Computed values

Calculations on β-strontium imide with r2SCAN+rVV10 yield a highest value of the Brillouin figure n⁷p²/(ρv) of 125 10⁻⁹ m² s/kg, an orientation-averaged dn/dp of 4.57 10⁻³ per GPa, a maximum stress-optic constant C of 11.84 per TPa and a maximum acousto-optic figure of merit M2 for longitudinal waves of 2.72 10⁻¹⁵ s³/kg.

Calculations on K2SnGeH6 (space group Pmc21) with r2SCAN+rVV10 yield a highest value of the Brillouin figure n⁷p²/(ρv) of 1469 10⁻⁹ m² s/kg, an orientation-averaged dn/dp of 67.03 10⁻³ per GPa, a maximum stress-optic constant C of 36.8 per TPa and a maximum acousto-optic figure of merit M2 for longitudinal waves of 108.62 10⁻¹⁵ s³/kg.

Calculations on cubic perovskite HgCsF3 (space group #221) with r2SCAN+rVV10 yield a highest value of the Brillouin figure n⁷p²/(ρv) of 29.2 10⁻⁹ m² s/kg, an orientation-averaged dn/dp of 2.32 10⁻³ per GPa, a maximum stress-optic constant C of 8.2 per TPa and a maximum acousto-optic figure of merit M2 for longitudinal waves of 1.78 10⁻¹⁵ s³/kg.

With DFT (r2SCAN), we obtain for Ga5Pr3O12 (space group #26) a highest value of the Brillouin figure n⁷p²/(ρv) of 12.1 10⁻⁹ m² s/kg, an orientation-averaged dn/dp of -1.38 10⁻³ per GPa, a maximum stress-optic constant C of 3.15 per TPa and a maximum acousto-optic figure of merit M2 for longitudinal waves of 1.08 10⁻¹⁵ s³/kg.

Calculations on B8 barium oxide with r2SCAN+rVV10 yield a highest value of the Brillouin figure n⁷p²/(ρv) of 116.7 10⁻⁹ m² s/kg, an orientation-averaged dn/dp of 5.26 10⁻³ per GPa, a maximum stress-optic constant C of 14.8 per TPa and a maximum acousto-optic figure of merit M2 for longitudinal waves of 3.03 10⁻¹⁵ s³/kg.

Calculations on KNa2BP2 (space group C2/m) with r2SCAN+rVV10 yield a highest value of the Brillouin figure n⁷p²/(ρv) of 2304 10⁻⁹ m² s/kg, an orientation-averaged dn/dp of 26.64 10⁻³ per GPa, a maximum stress-optic constant C of 164.39 per TPa and a maximum acousto-optic figure of merit M2 for longitudinal waves of 120.94 10⁻¹⁵ s³/kg.

With r2SCAN+rVV10, we obtain for Hg3S2F2 (space group #199) a highest value of the Brillouin figure n⁷p²/(ρv) of 959.2 10⁻⁹ m² s/kg, an orientation-averaged dn/dp of 27.72 10⁻³ per GPa, a maximum stress-optic constant C of 22.31 per TPa and a maximum acousto-optic figure of merit M2 for longitudinal waves of 76.8 10⁻¹⁵ s³/kg.

Calculations on YAgS2 (space group P-421m) with r2SCAN+rVV10 yield a highest value of the Brillouin figure n⁷p²/(ρv) of 1057 10⁻⁹ m² s/kg, an orientation-averaged dn/dp of 11.98 10⁻³ per GPa, a maximum stress-optic constant C of 31.21 per TPa and a maximum acousto-optic figure of merit M2 for longitudinal waves of 17.24 10⁻¹⁵ s³/kg.

With r2SCAN+rVV10, we obtain for MgLiKS2 (space group #119) a highest value of the Brillouin figure n⁷p²/(ρv) of 179 10⁻⁹ m² s/kg, an orientation-averaged dn/dp of 12.96 10⁻³ per GPa, a maximum stress-optic constant C of 7.35 per TPa and a maximum acousto-optic figure of merit M2 for longitudinal waves of 7.90 10⁻¹⁵ s³/kg.

With r2SCAN+rVV10, we obtain for Rb3BAs2 (space group #15) a highest value of the Brillouin figure n⁷p²/(ρv) of 1122.9 10⁻⁹ m² s/kg, an orientation-averaged dn/dp of 23.39 10⁻³ per GPa, a maximum stress-optic constant C of 55.76 per TPa and a maximum acousto-optic figure of merit M2 for longitudinal waves of 27.5 10⁻¹⁵ s³/kg.

With r2SCAN+rVV10, we obtain for Zn2K2O3 (space group #14) a highest value of the Brillouin figure n⁷p²/(ρv) of 13.9 10⁻⁹ m² s/kg, an orientation-averaged dn/dp of -2.30 10⁻³ per GPa, a maximum stress-optic constant C of 13.5 per TPa and a maximum acousto-optic figure of merit M2 for longitudinal waves of 1.32 10⁻¹⁵ s³/kg.

Calculations on AgTeO5N (space group #60) with r2SCAN+rVV10 yield a highest value of the Brillouin figure n⁷p²/(ρv) of 798 10⁻⁹ m² s/kg, an orientation-averaged dn/dp of 18.99 10⁻³ per GPa, a maximum stress-optic constant C of 61.88 per TPa and a maximum acousto-optic figure of merit M2 for longitudinal waves of 35.4 10⁻¹⁵ s³/kg.

With r2SCAN+rVV10, we obtain for TlNaB2S6 (space group #1) a highest value of the Brillouin figure n⁷p²/(ρv) of 2019.8 10⁻⁹ m² s/kg, an orientation-averaged dn/dp of 56.19 10⁻³ per GPa and a maximum acousto-optic figure of merit M2 for longitudinal waves of 159.4 10⁻¹⁵ s³/kg.

With r2SCAN+rVV10, we obtain for Na3K2IO6 (space group #12) a highest value of the Brillouin figure n⁷p²/(ρv) of 32.8 10⁻⁹ m² s/kg, an orientation-averaged dn/dp of 3.29 10⁻³ per GPa, a maximum stress-optic constant C of 3.2 per TPa and a maximum acousto-optic figure of merit M2 for longitudinal waves of 1.00 10⁻¹⁵ s³/kg.

With r2SCAN+rVV10, we obtain for barium hexafluoroplumbate (space group #148) a highest value of the Brillouin figure n⁷p²/(ρv) of 68.9 10⁻⁹ m² s/kg, an orientation-averaged dn/dp of 9.08 10⁻³ per GPa, a maximum stress-optic constant C of 3.5 per TPa and a maximum acousto-optic figure of merit M2 for longitudinal waves of 3.77 10⁻¹⁵ s³/kg.